First-principles data

formula  system  theory  remark  ΔE_B(Ni 2p3/2) relative to the substrate line [eV]
clean (010) face of orthorhombic NiSi (Pnma, shortest axis b)  surface Ni atom (bonded to 4 Si, and to 2 C of the adsorbate; 0.2 Å above the adsorbate-free surface's top heavy atom) beside reacted MgCp2 (split into C5H5Mg (on Ni) and C5H5 (on Ni and Si)), surface coverage 0.89 nm⁻²  PBEsol ΔSCF on r2SCAN+rVV10 geometries  its lab check passed, but had no case like this; the thin slab distorts; the surface is metastable, as it has a lower form; other products may be lower  -0.59